Calculated properties

Crystal, Symmetry, Case, Theory, Remark, Result
W2PtAl3, R-3m, -, TASK, -, mean density of states in a window of roughly ±0.2 eV centred on EF 0.440 states/eV per atom
ZnInPO, Pmc21, -0.75% uniaxial strain along [100], v2-sregTM, -, mean density of states in a window of roughly ±0.2 eV centred on EF 0.061 states/eV per atom
Ti2NbS3Te3, P3m1, on the lattice of Hf2NbS3Te3, HSE06+D3(BJ), -, mean density of states in a window of roughly ±0.2 eV centred on EF 0.338 states/eV per atom
rhombohedral Bi, R-3m, (10-10)-plane biaxial strain: +1%, r²SCAN+D3(BJ), -, mean density of states in a window of roughly ±0.2 eV centred on EF 0.076 states/eV per atom
trigonal ZrTi₂Se₆, P-31m, -, r²SCAN+D3(BJ), -, mean density of states in a window of roughly ±0.2 eV centred on EF 0.136 states/eV per atom
cubic V₃Pd, Pm-3m, -, r2SCAN, -, mean density of states in a window of roughly ±0.2 eV centred on EF 1.604 states/eV per atom; average vF 2.749 10⁵ m/s
Ni3Au2AgBi2, Amm2, -, r2SCAN, -, mean density of states in a window of roughly ±0.2 eV centred on EF 0.536 states/eV per atom
hexagonal LaLi₃Al₂, P6/mmm, -, SOGGA, "doubtful: the cells may differ in a second way, such as a distortion that only some of them made, so their differences needn't come from the stated change", mean density of states in a window of roughly ±0.2 eV centred on EF 0.706 states/eV per atom
tetragonal HfTiRuFe, P4mm, -, LAK, -, mean density of states in a window of roughly ±0.2 eV centred on EF 0.183 states/eV per atom
trigonal HfAlNbN₃, P3m1, -, HSE06, -, mean density of states in a window of roughly ±0.2 eV centred on EF 0.135 states/eV per atom
hexagonal Pd₅Cu, P-62m, -, r2SCAN, -, mean density of states in a window of roughly ±0.2 eV centred on EF 1.798 states/eV per atom; isotropic shear modulus μ (Hill approximation) 38.85 GPa; Young's modulus (Voigt–Reuss–Hill average) 108.7 GPa; elastic constant C11 236.7 GPa; elastic constant C12 173.3 GPa; elastic constant C13 130.6 GPa
tetragonal YHg₂Al₂, I4/mmm, -, PBEsol+SOC, -, mean density of states in a window of roughly ±0.2 eV centred on EF 0.272 states/eV per atom
tetragonal Cu₂ZnGeS₄, P-42m, -, PBEsol, -, mean density of states in a window of roughly ±0.2 eV centred on EF 0.062 states/eV per atom
Hf2VS2Se4, P-3m1, -1.6% uniaxial strain along [0001], LDA, -, mean density of states in a window of roughly ±0.2 eV centred on EF 0.281 states/eV per atom; spin polarisation near the Fermi level 63.37 %; largest local spin magnetic moment μ_spin 1.140 μ_B
InB3NP3, Pm, -, revTPSS, -, mean density of states in a window of roughly ±0.2 eV centred on EF 0.189 states/eV per atom
Ti3V2Hf3, Immm, -, WC, -, mean density of states in a window of roughly ±0.2 eV centred on EF 1.895 states/eV per atom